- Ag5InSn in P4/mmm: r2SCAN mean atomic volume 20.2 Å3/atom
- tetragonal nickel iridium gallium silicide Ni4Ir2GaSi in P-4m2, no. 115: r2SCAN hyperbolic bandwidth 0.00 eV, average interband ε₂ between 800 and 2500 nm 38
- Sc3Ag2Al2 in Cmmm: r2SCAN C44 21.7 GPa, C55 75.9 GPa, C66 47.0 GPa
- tetragonal strontium calcium fluoride SrCa2F6 in I4/mmm, no. 139: r2SCAN K/μ 2.10, longitudinal wave velocity 6.14 km/s, transverse wave speed cT 3.31 km/s, average sound velocity 3.70 km/s, Debye temperature (ΘD) 454 K, amorphous limit of the lattice thermal conductivity 1.2 W m-1 K-1